Calculations on the Pt_Te defect in paratellurite (TeO₂) with DD-RSH-CAM (remark: this charge state isn't settled) yield a r_min(Pt–O), charge state q = +4 of 1.87 Å, a magnitude of the Pt displacement from its lattice site for defect charge +4 of 0.86 Å, a r_min(Pt–O), charge state q = +3 of 1.88 Å, a magnitude of the Pt displacement from its lattice site for defect charge +3 of 0.92 Å, a r_min(Pt–O), charge state q = 0 of 1.81 Å and a magnitude of the Pt displacement from its lattice site for defect charge 0 of 0.49 Å.
With DD-RSH-CAM, we obtain for the Pt_Sc defect in cubic Sc₂O₃ (24d site, 6-fold O coordination, mean distance 2.12 Å) a r_min(Pt–O), charge state q = +3 of 1.91 Å, a magnitude of the Pt displacement from its lattice site for defect charge +3 of 0.05 Å, a r_min(Pt–O), charge state q = +2 of 1.96 Å, a magnitude of the Pt displacement from its lattice site for defect charge +2 of 0.02 Å, a r_min(Pt–O), charge state q = +1 of 2.02 Å and a magnitude of the Pt displacement from its lattice site for defect charge +1 of 0.06 Å.
Calculations on the Pt_La defect in hexagonal La₂O₃ (space group P3̄m1, no. 164) with DFT (r2SCAN) yield a r_min(Pt–O), charge state q = +2 of 2.01 Å, a magnitude of the Pt displacement from its lattice site for defect charge +2 of 0.29 Å, a r_min(Pt–O), charge state q = +1 of 2.09 Å, a magnitude of the Pt displacement from its lattice site for defect charge +1 of 0.31 Å, a r_min(Pt–O), charge state q = -1 of 2.02 Å and a magnitude of the Pt displacement from its lattice site for defect charge -1 of 1.18 Å.
With DD-RSH-CAM, we obtain for the Pt_Hf defect in hafnon (HfSiO₄) a r_min(Pt–O), charge state q = -4 of 1.94 Å and a magnitude of the Pt displacement from its lattice site for defect charge -4 of 1.52 Å.
Calculations on the Pt_Nb defect in rhombohedral LiNbO₃ (space group R3c, no. 161) with DFT (r2SCAN) (remark: this charge state isn't settled) yield a r_min(Pt–O), charge state q = -3 of 2.09 Å and a magnitude of the Pt displacement from its lattice site for defect charge -3 of 0.15 Å.
Calculations on the Pt_Zr defect in ordered Hf₀.₅Zr₀.₅O₂ (space group P2₁, no. 4) (ordered alloy) with DD-RSH-CAM (remark: this charge state isn't settled) yield a r_min(Pt–O), charge state q = +4 of 1.89 Å and a magnitude of the Pt displacement from its lattice site for defect charge +4 of 0.33 Å.
With DD-RSH-CAM, we obtain for the Pt_Zr defect in ZrSiO₄ (space group I4₁/amd, no. 141) (remark: this charge state isn't settled) a r_min(Pt–O), charge state q = -4 of 2.09 Å and a magnitude of the Pt displacement from its lattice site for defect charge -4 of 0.71 Å.